DFT results

When AlRu3Ta4 (1 1 0) (P4/mmm, tetragonal) (slab thickness = 10.6 Å) is calculated with GGA-PBEsol, the work function Φ is 4.52 eV.